Compound & Symmetry & System & Functional & Remark & Formation energy [eV] \\
\hline
ordered Zr₀.₅Ti₀.₅H & Pmmm & neutral Ti self-interstitial, 32-atom cell, chemical potentials of the pure elements & AM05 & doubtful: it includes the strain energy of another functional's geometry & 2.12 \\
wurtzite cadmium monoxide & - & neutral vacancy on the Cd sublattice, 36-atom cell, O-rich growth conditions & MACE-MPA-0+D3(BJ) (machine-learned potential) & - & 2.12 \\
ZrSnS₂Se₂ & P3m1 & neutral Se on the S site (next to 3 Zr), 24-atom cell, chemical potentials of the pure elements & PBE+D3(BJ) & - & 0.49 \\
Ru2CoNi3Al6 & Cmmm & neutral Al-on-Ni antisite (8-fold site), 36-atom cell, from the pure elements & DFT (r2SCAN) & - & 1.44 \\
ordered Ga₀.₅Al₀.₅As & P1 & neutral vacancy on the Al sublattice (site 3 of 3), 24-atom cell, chemical potentials of the pure elements & DFT (PBE) & - & 3.60 \\
ordered AlAs₀.₅P₀.₅ & P4̄m2 & neutral vacancy on the As sublattice, 32-atom cell, chemical potentials of the pure elements & DFT (PBE) & - & 3.78 \\
ordered In₀.₅Al₀.₅N & Pmn2₁ & neutral In self-interstitial, 32-atom cell, chemical potentials of the pure elements & DFT (PBE) & - & 7.55 \\
MgSn₃O₄ & P2₁/m & neutral vacancy on the O sublattice (site 1 of 4), 32-atom cell, chemical potentials of the pure elements & PBE+D3(BJ) & - & 3.88 \\
PbCdTe2 & - & neutral Pb vacancy in a sheet, 36-atom cell, from the pure elements & PBE+D3(BJ) & doubtful: it includes the strain energy of another functional's geometry & 0.18 \\
zinc-blende cadmium(II) selenide & - & neutral O interstitial, 32-atom cell, Cd-rich growth conditions & DFT (PBE) & - & 0.21 \\
ordered Ga₀.₄Al₀.₆P₀.₈As₀.₂ & Cm & neutral P on the Al site (site 2 of 3), 30-atom cell, chemical potentials of the pure elements & DFT (r2SCAN) & doubtful: it includes the strain energy of another functional's geometry & 3.50 \\
SnSiO4 & Cmmm & neutral Sn vacancy, under +1.5% of biaxial strain in the (001) plane ({001} on the underlying tetragonal axes), 24-atom cell, from the pure elements & DFT (PBEsol) & doubtful & 9.09 \\
LiGeTaO₅ & C2/c & neutral Ta on the Ge site, 32-atom cell, chemical potentials of the pure elements & MACE-MPA-0 (machine-learned potential) & - & -3.14 \\
KNiPS₄ & P4₂/mnm & neutral vacancy on the K sublattice, 28-atom cell, chemical potentials of the pure elements & DFT (r2SCAN) & - & 3.49 \\
3C-carborundum & - & neutral C on the Si site, 54-atom cell, Si-rich growth conditions & DFT (PBEsol) & - & 4.21 \\
TiNbC2 & R-3m & neutral Ti-on-Nb antisite, 28-atom cell, from the pure elements & DFT (PBE) & doubtful: it includes the strain energy of another functional's geometry & -0.59 \\